| Formula | Symmetry | Case | Method | Remark | Result |
|---|---|---|---|---|---|
| Sc2V2PtCu | P4/mmm, tetragonal | - | optB88-vdW | - | density of states within about 0.2 eV of the Fermi level 0.954 states/eV per atom |
| IrCoGeSi | P21 | - | PBEsol | doubtful: the average over energy may be far from the value at the Fermi level itself, and can even change the other way | density of states within about 0.2 eV of the Fermi level 0.307 states/eV per atom |
| Ni4SiGe3 | Cm, monoclinic | - | PBE | - | density of states within about 0.2 eV of the Fermi level 0.396 states/eV per atom |
| PbSnSe3 | - | 2D sheet, in-plane uniaxial ε = +2.4%, ⊥ shortest lattice translation, other dimensions kept constant | r2SCAN+rVV10 | - | density of states within about 0.2 eV of the Fermi level 0.343 states/eV per atom |
| Y2FeCo3B4 | C222, orthorhombic | uniaxial strain ∥ [001]: +3.6% | revPBE | - | density of states within about 0.2 eV of the Fermi level 0.392 states/eV per atom |
| SnSi5C2 | Cm | +3% biaxial strain in the (001) plane | r²SCAN | - | density of states within about 0.2 eV of the Fermi level 0.050 states/eV per atom; energy relative to the unstrained cell 21.59 meV/atom; mean in-plane stress, positive in tension 6.856 GPa |
| TiHfCN | R-3m, rhombohedral | uniaxial strain ∥ [11-20]: -2% | PBEsol | - | density of states within about 0.2 eV of the Fermi level 0.307 states/eV per atom; energy relative to the unstrained cell 6.293 meV/atom; uniaxial stress, positive in tension -9.526 GPa |
| TiWC | P3m1 | +2% biaxial strain in the (10-10) plane, other dimensions held | TPSS | - | density of states within about 0.2 eV of the Fermi level 0.296 states/eV per atom; mean Fermi velocity 2.178 10⁵ m/s |
| Ga3Al2N2Sb3 | Cm, monoclinic | - | PBEsol | - | density of states within about 0.2 eV of the Fermi level 0.181 states/eV per atom |
| NbCrN | P4/nmm | - | WC | - | density of states within about 0.2 eV of the Fermi level 0.386 states/eV per atom |
| Mo4FeCoB4 | P4/m, tetragonal | (110) plane strained biaxially by -2% | r2SCAN+rVV10 | - | density of states within about 0.2 eV of the Fermi level 0.484 states/eV per atom; spin polarisation near the Fermi level -9.25 %; largest spin moment on one atom 2.225 μB |
| Pb2ZrNbO6 | P4mm | at 7.5 GPa | LDA | - | density of states within about 0.2 eV of the Fermi level 0.403 states/eV per atom |
| Sr2RuNbO6 | P4/mmm, tetragonal | - | r²SCAN | - | density of states within about 0.2 eV of the Fermi level 0.187 states/eV per atom; largest spin moment on one atom 0.925 μB |
| tetragonal tungsten silicide | - | biaxially strained by -2.4% in the (001) plane, cell otherwise fixed | PBE+SOC | - | density of states within about 0.2 eV of the Fermi level 0.094 states/eV per atom |
| beta-titanium | - | - | LDA | - | density of states within about 0.2 eV of the Fermi level 2.297 states/eV per atom; mean Fermi velocity 2.985 10⁵ m/s |
| Pb2TiNbO6 | P4/mmm, tetragonal | - | MS2 | - | density of states within about 0.2 eV of the Fermi level 0.248 states/eV per atom; spin polarisation near the Fermi level 26.02 %; largest spin moment on one atom 0.390 μB |
| IrPtCu6 | P-6m2, hexagonal | - | PBE | - | density of states within about 0.2 eV of the Fermi level 0.628 states/eV per atom |
| ScBi2FeO6 | R3 | at 20 GPa | WC | - | density of states within about 0.2 eV of the Fermi level 0.414 states/eV per atom; spin polarisation near the Fermi level -99.98 %; largest spin moment on one atom 0.807 μB |
| Ru2RhPt | P3m1, trigonal | uniaxial strain ∥ [1-100]: -2.4% | PBEsol | doubtful: the k-mesh, or the interpolation on it, may be too coarse | density of states within about 0.2 eV of the Fermi level 1.187 states/eV per atom |
| CoNi3Ge2Si2 | Pm | -1.5% biaxial strain in the (001) plane | PBE | - | density of states within about 0.2 eV of the Fermi level 0.311 states/eV per atom; energy relative to the unstrained cell 5.072 meV/atom; mean in-plane stress, positive in tension -4.197 GPa |
| VW2SiGe5 | Cm | - | PBEsol | - | density of states within about 0.2 eV of the Fermi level 0.353 states/eV per atom |
| Ta2N (tantalum heminitride) | P-3m1, trigonal | uniaxial strain ∥ [0001]: -3.6% | r²SCAN | - | density of states within about 0.2 eV of the Fermi level 0.342 states/eV per atom; mean Fermi velocity 6.982 10⁵ m/s |
| WNbCSi | R3m | - | PW91 | - | density of states within about 0.2 eV of the Fermi level 0.789 states/eV per atom; mean Fermi velocity 3.844 10⁵ m/s |
| CoAuNi2Si4 | Pm | - | WC | - | density of states within about 0.2 eV of the Fermi level 0.293 states/eV per atom |